Computed values

Ru(acac)3 adsorbed on amorphous Al2O3 with 7.2 OH per nm², coverage 0.45 per nm², intact
functional: r²SCAN+rVV10
remark: partly dissociated, with a bond stretched by over 18%; one small patch, and a learned potential made the glass; the surface is metastable, as it has a lower form; a bond of the surface opens
shortest Ru-O bond length between adsorbate and surface: 2.08 Å
shortest O-Al bond length between adsorbate and surface: 1.82 Å
minimum H-bond length, surface O-H···O (H···acceptor distance): 1.75 Å
largest change in Ru–O bond distance upon adsorption: 2.478 Å
largest change in C–O bond distance upon adsorption: 0.012 Å

Ge-I, S substitutional (S_Ge), net spin 0 μB at charge +2 and 1 μB at charge +1
functional: DD-r²SCAN
configuration coordinate displacement ΔQ for the +2/+1 transition: 0.71 amu^½ Å
ΔR_max between charge states +2 and +1: 0.02 Å

amorphous SiO2 with 4.1 OH per nm², carrying the product of O-H* + Ru(EtCp)(dmpd) → O-Ru(EtCp)* + Hdmpd, reaction Ru(EtCp)* + H2 → RuH(EtCp)* + H* (with that H on an atom that held the fragment), 1.45 nm² cell, gas at 10 Pa
functional: transition-state theory on HSE06-D3(BJ)//r²SCAN+rVV10
remark: not checked against measurements; one patch of a glass that a learned potential made; the precursor's own reaction is doubtful; the reference surface isn't in its lowest form; the reference surface relaxed to a lower form; the slab has a lower form
common logarithm of the forward reaction rate coefficient (per second, from the adsorbed state) at 250 °C: 5.2

OH-terminated amorphous HfO2 (6.7 OH nm⁻²), reaction [C4H9S]* + Hf(NEtMe)4 → NEtMe* + [C4H9S]Hf(NEtMe)3 (Hf(NEtMe)4 = tetrakis(ethylmethylamido)hafnium) at a full inhibitor layer of butanethiol (bound by BuSH + OH* → C4H9S* + H2O; 3.3 per nm²), less one molecule per cell,, 1.19 nm² cell
functional: ωB97M-V//r²SCAN+rVV10
remark: not checked against measurements; an unconfirmed saddle; one patch of a glass that a learned potential made
ΔE_TS (vs. separated reactants): 0.19 eV
activation barrier relative to the adsorbed state: 1.51 eV

freestanding Hf0.5Zr0.5O2 membrane with (001) faces and 2 cation layers, derived from the polar oIII polymorph (Pca2_1), polar axis c, Hf and Zr in alternate planes, in-plane lattice relaxed, with areas as cut, bare, faces named by its polarization as cut
functional: one-shot HSE06 on r²SCAN+rVV10 orbitals and geometries
remark: not checked against measurements; the film left that phase as it relaxed, and what it became depends on the search
slab energy in excess of the bulk crystal divided by the total area of both surfaces: 0.637 J/m^2
energy with respect to the bulk monoclinic (P21/c) phase: 592.1 meV per cation

tetragonal (P42/nmc) HfO2 with Gd on 6.25% of the cation sites and compensating vacancies on 1.56% of the O sites, clamped to the polar phase's (111) plane at +1% biaxial strain, in its own lowest orientation, one quasi-random Hf30Gd2O63 cell
functional: PBEsol
remark: the same calculation in r2SCAN+rVV10 missed its lab check; the tetragonal cell is distorted, and is tetragonal only on average
mean strain-clamped static permittivity, electronic plus ionic: 31.0
static permittivity normal to the film at fixed strain, with its fourfold axis at about 55° to the film's normal: 28.0
smallest principal component of the clamped static dielectric tensor: 20.8
middle principal static relative permittivity at fixed strain: 32.4
greatest principal value of the static relative permittivity tensor at zero strain change: 39.8

reaction Ni(iPr-amd)2* + H* → Ni(iPr-amd)* + HiPr-amd* on Ni-terminated δ-Ni2Si(100) (axes b < a < c), HiPr-amd: N,N'-diisopropylacetamidine, iPr-amd: N,N'-diisopropylacetamidinate
functional: harmonic transition-state theory on RPBE//rev-vdW-DF2
remark: only an estimate, as no saddle converged
log10 of the forward rate constant in s⁻¹ at 200 °C, per site at unit coverages: -2.0
log10 of the forward rate constant in s⁻¹ at 300 °C, per site at unit coverages: 0.7
log10 of the forward rate constant in s⁻¹ at 400 °C, per site at unit coverages: 2.7
log10 of the reverse rate coefficient in s⁻¹ per surface site at 300 °C, for unit coverages of the reacting species: -15.4

low-density a-InGaZnO4 model with ρ = 5.53 g·cm⁻³, O atom (bonded to 3 Ga at 1.84 to 1.97 Å), defect-free, quenched sample 3
functional: r²SCAN with semicore states
remark: such values missed their lab check; a learned potential made the glass
electric quadrupole coupling constant C_Q of the O-17 nucleus: 4.42 MHz

wurtzite GaN (P63mc), B on Ga's site, in its lowest form at each charge
functional: HSE06
remark: not checked against measurements
lowest principal value of the force dipole tensor at defect charge q = 0 (positive when it dilates the crystal): -16.9 eV
intermediate principal elastic dipole component, charge 0 (sign convention: positive = expansive): -16.9 eV
largest eigenvalue of the defect force-dipole tensor at charge 0 (positive when the defect expands the lattice): -16.4 eV

TiN(111), with a full layer of O in the places of the next N, after adsorbing 9.7 F per nm², reaction HF(g) → F(surface) + 1/2 H2(g), 0.93 nm² cell
functional: rev-vdW-DF2//r²SCAN+rVV10
remark: not checked against measurements; a rebuilt layer, which a real surface needn't reach
mean ΔE_rxn from zero up to this coverage: -0.76 eV

gaseous Zr(OMe)3(SMe), name: (methanethiolato)trimethoxozirconium
functional: r²SCAN-D4//ωB97X-D3(BJ)
remark: not checked against measurements; the ion is at best metastable; a dipole-bound anion wouldn't show in this basis
adiabatic electron affinity EA_ad: -0.01 eV

Ni (Fm-3m), Ag solute atom at the (111) surface, unreconstructed, with the B step (close-packed, with a triangular microfacet), on the vicinal (332) surface with terraces 11.3 Å wide, one Ag per 7.3 Å of step
functional: RPBE on rescaled PBEsol geometries
remark: not checked against measurements
energetic preference for the best step site over the best terrace site (positive for accumulation at steps): 0.38 eV
ΔE_step per unit step length (Ag, terrace → step): -50 meV/Å
log10 of the step-to-terrace site occupancy ratio (most stable site of each, dilute Boltzmann estimate at 25 °C): 6.4
log10 of the step-to-terrace site occupancy ratio (most stable site of each, dilute Boltzmann estimate at 200 °C): 4.0
log10 of the step-to-terrace site occupancy ratio (most stable site of each, dilute Boltzmann estimate at 400 °C): 2.8